Li2BaTe2 (#62) by r²SCAN+rVV10 → enthalpy of formation -1.54 eV per atom